{"formula": "a shorted capacitor of wurtzite Al0.67Sc0.33N (0001) between Ru(0001) electrodes", "case": "8 cation planes thick, ordered alloy with zigzag chains of the rarer cation, hcp Ru strained to fit the film, abrupt single-domain model, with 1 N added for each outermost cation at its top interface, polarized away from the top interface", "xc": "PBEsol with a finer k-mesh on r2SCAN+rVV10 geometries", "remark": "not checked against measurements; includes any change in the interface's reconstruction", "uncorrected N incorporation energy at the stoichiometric interface, referenced to N₂ at 0 K [eV per N added]": 0.45}
{"formula": "Pca2_1 Hf₀.₅Zr₀.₅O₂(111) ferroelectric capacitor with Ir(111) electrodes under short-circuit boundary conditions", "case": "6 cation planes thick, ordered alloy, fcc Ir strained to fit the film, abrupt single-domain model, polarization counted from cubic fluorite, with 1/2 N added for each outermost cation at its top interface, polarized toward the top interface", "xc": "LDA on r2SCAN+rVV10 geometries", "remark": "not checked against measurements; includes any change in the interface's reconstruction", "uncorrected N incorporation energy at the stoichiometric interface, referenced to N₂ at 0 K [eV per N added]": -0.22}